Compound; System; Functional; Remark; log10 of the forward rate coefficient in s⁻¹ at 200 °C; log10 of the forward rate coefficient in s⁻¹ at 300 °C; log10 of the forward rate coefficient in s⁻¹ at 400 °C
reaction Ru(CH2CHCHCH2)(PhEt)* → Ru(CH2CHCHCH2)* + PhEt* on Ru(0001) precovered with 7.5 CO per nm²; 1.59 nm² cell, PhEt: ethylbenzene; harmonic transition-state theory on RPBE//rev-vdW-DF2; "an adsorbate's ring lies on the surface, and has nearly left its metal; an adsorbed state may be short-lived; may be too fast, as any rise to the separated fragments isn't counted; the reactant is unbound in this method, so this means little"; 7.4; 8.5; 9.3